First-principles data

- ReO3-type CaZrF$_{6}$: GW (G0W0@r2SCAN) calculated VBM–CBM gap 11.17 eV
- In$_{2}$Ga$_{2}$PSb$_{3}$ (P3m1), under uniaxial strain of +1.6% in the [0001] direction: vdW-DF2 minimum optical phonon frequency ω$_{min}$ at the Γ point (imaginary modes negative) 27.94 cm^-1
- Li$_{2}$PdH$_{6}$ (Fm-3m): PBEsol average electron effective mass 0.36 m0
- 211 MAX phase V$_{2}$AlC, under uniaxial strain of +4.5% in the [1-100] direction: HISS minimum optical phonon frequency ω$_{min}$ at the Γ point (imaginary modes negative) 117.1 cm^-1
- Y$_{3}$LuZr$_{2}$P$_{6}$ (Amm2): PET-OMat-S (machine-learned potential) polycrystalline transverse sound velocity 3.436 km/s, elastic-constant Debye temperature T$_{D}$ 411.6 K
- GaAl3As3Sb (P3m1), +2.4% biaxial strain in the (0001) plane: GFN1-xTB (tight binding) cell volume per atom 24.0 Å³/atom
- ZrPtO4 (I41md): MS-B86bl ΔE$_{f}$ -1.77 eV/atom
- Ga$_{2}$PbBr$_{6}$ (R3), (0001) in-plane biaxial strain of -1.5%: rVV10 strain energy 1.459 meV per atom, average in-plane stress (tensile positive) -0.493 GPa
- In$_{3}$AlN$_{3}$Sb (R3m): PBEsol cell volume per atom 17.6 Å³/atom
- Cs$_{2}$Na$_{2}$TiTe$_{4}$ (C222): HSE06 calculated VBM–CBM gap 2.17 eV
- Ba$_{2}$AlTaO$_{6}$ (Fm-3m), at a pressure of 2 GPa: r2SCAN (remark: without LO-TO splitting) highest optical phonon frequency at Γ 794 cm^-1
- ZrTiBr$_{8}$ (P2): r2SCAN-L (remark: doubtful: it includes the strain energy of another functional's geometry) ΔE$_{f}$ -1.57 eV/atom
- Hf3BN (R3m): MACE-MPA-0 (machine-learned potential) cell volume per atom 15.1 Å³/atom
- SrInAs (P3m1): PBEsol average electron effective mass 0.23 m0
- MoSn$_{2}$ (I4/mcm): HSEsol+SOC cell volume per atom 20.0 Å³/atom
- Ta3Al2 (P4/mbm): r2SCAN+rVV10 ΔE$_{f}$ -0.27 eV/atom